Ti3WO8 (space group Immm, orthorhombic) was studied in HSE06, where its computed E_gap equals 0.00 eV. Within OFR2, the neutral platinum vacancy (V_Pt) (10-fold site) in BiInPt5 (space group P4/mmm, tetragonal) (28-atom simulation cell, with respect to the elemental phases) (remark: doubtful: it includes the strain energy of another functional's geometry) is found to have an E_f of 0.72 eV. the Ni2Nb3(110) surface (space group I4/mmm, tetragonal) (slab thickness = 4.5 Å) was studied in r²SCAN, where its mean nearest-neighbour distance equals 2.480 Å, its slab thickness between the outermost nuclei equals 2.222 Å and its shortest nearest-neighbor distance equals 2.413 Å. Sc3HfZr2Ru3Ir3 (space group Imm2) was studied in r²SCAN, where its S-wave velocity of the polycrystalline material equals 2.849 km/s and its elastic Debye temperature θD equals 368.8 K. Within HSE06, Cu substituting for Zn (site 1 of 2) in La4Zn3Si5 (space group P-6m2) (1 in 9) is found to have a substitution energy of 0.13 eV. Mo2YLaN6 (space group Pm, monoclinic) was studied in HSE06, where its mixing energy relative to YMoN3 and LaMoN3 in the P21/m structure equals 17.57 meV atom⁻¹. Within r²SCAN, the In2RhMg(001) surface (space group Cmcm, orthorhombic) (slab thickness = 16.8 Å) is found to have a surface formation energy of 1.03 J/m². A sheet of Sn2ZrS4Se2 (space group C2/m, monoclinic) (1 layer thick) was studied in BEEF-vdW, where its E_vac − E_VBM equals 6.59 eV.